| formula | space group | case | functional | result |
|---|---|---|---|---|
| Sc2SiS | Cmcm | As substituting for Si, 1 in 8 | HSE06 | N(E) within ~0.4 eV of EF 0.380 states/eV per atom |
| La2CuO4 | Cmce | Sc substituting for La, 1 in 8 | PBEsol | energy of substitution 0.60 eV |